DFT results

Compound & Symmetry & Method & Lowest optical phonon at the zone centre (negative if imaginary) [cm⁻¹] \\
\hline
Si3GeSn2 & F222 & MACE-MPA-0 (machine-learned potential) & 35.42 \\
CaCd$_{2}$PSb & P3m1 & MACE-MPA-0 (machine-learned potential) & 60.26 \\